clean a-HfO2 surface, reaction [C6H5N]H* + Hf(NMe2)4 → [C6H5N]Hf(NMe2)3* + HNMe2 (Hf(NMe2)4 = tetrakis(dimethylamido)hafnium) at a full inhibitor layer of aniline (bound by aniline → C6H6N* + H*; 1.7 per nm²), less one molecule per cell,, in-plane cell area 1.19 nm²
functional: r2SCAN+rVV10
remark: one patch of a glass that a learned potential made; the reference layer relaxed to a lower form
Bader charge of the reacting H atom at the transition state: 0.47 e
Bader charge of the reacting Hf atom at the transition state: 2.55 e

disordered RuO2 layer on Ru(0001), with 3.8 OH per nm² (a model of ruthenium's native oxide), reaction C5H7O2* + H2O → Hacac + OH* at a full inhibitor layer of acetylacetone (enol) (bound by Hacac + OH* → C5H7O2* + H2O; 2.5 per nm²), 1.57 nm² cell
functional: r2SCAN+rVV10
remark: an unconfirmed saddle; one patch of a glass that a learned potential made; the saddle covers only an earlier part of the step
Bader charge of the reacting H atom at the transition state: 0.60 e